| Formula | Case | Theory | Remark | Result |
|---|---|---|---|---|
| Mo(110) with half a monolayer of O adsorbed at three-fold hollows in a (2×1) pattern | surface Mo atom (bonded to O and 10 Mo, and to O and C of the adsorbate; 1.1 Å below the adsorbate-free surface's top heavy atom; one of 2 alike) beside intact adsorbed tricarbonyl(2,3-dimethylbutadiene)ruthenium, coverage 0.89 per nm² | RPBE ΔSCF on r2SCAN+rVV10 geometries | its lab check passed, but had no case like this; at best metastable, as a reacted form is lower | Mo 3d5/2 core-level binding energy relative to EF (calibrated against one experimental peak) 228.10 eV; ΔBE(Mo 3d5/2) vs. the substrate peak 0.20 eV |
| bare Pt(111) | Mo atom (in ClMoO2; bonded to 2 O and Cl, and to 2 Pt of the surface) of the adsorbed product of the step MoO2Cl2 → MoO2Cl* + Cl*, coverage 0.94 per nm² | r2SCAN ΔSCF on r2SCAN+rVV10 geometries | its lab check passed, but had no case like this; the program warned about the relaxation's electronic state; its calibration, in a metal, may not carry over; the product may have lower forms; less sure for a transition metal in a compound | Mo 3d5/2 core-level binding energy relative to EF (calibrated against one experimental peak) 229.89 eV |